DFT results

Formula, Symmetry, System, Method, Result
Hg2WO4, C2/c, -, HSE06, V/N 17 Å³/atom
Fe4Co8GaSi3, R-3m, -, r2SCAN, net magnetization 1.4 Bohr magnetons per atom
Ag2ZnGeTe4, I-4, -, r2SCAN with spin-orbit coupling, "E_inv (r2SCAN, negative for inverted bands) 0.26 eV"
CuIn2AsTe2, I-4m2, "neutral copper vacancy defect, copper-rich environment", r2SCAN, energy of formation 0.3 eV
Sc4CoNi2, I4/mmm, -, r2SCAN, "maximum local magnetic moment 1.35 μB; magnetization 0.16 T; unsigned degree of spin polarisation at EF 32 %; lowest energy among non-FM spin configurations, referenced to FM 17 meV per magnetic atom"
Hf2(CN2)N2, P-3m1, -, r2SCANh, calculated energy gap 3.5 eV
Ir2GaB, Cmcm, -, r2SCAN, minimum swap energy ΔE_swap over pairs of unlike atoms 1.44 eV
V5Cr, Cmmm, -, r2SCAN, modulus of rigidity 36 GPa; Young's modulus of elasticity 99 GPa
Nb4NiGa, P4/mcc, "(201) slab, spin-unpolarized", r2SCAN, specific surface energy 2.5 J m-2
MnN, P63/mmc, -, r2SCAN, modulus of rigidity 67 GPa; Young's modulus of elasticity 179 GPa
Ba2AuZn3, Fmmm, -, r2SCAN, enthalpy of formation -0.4 eV atom⁻¹
La7YAg8O16, P-1, (-112) surface, r2SCAN, specific surface energy 0.6 J m-2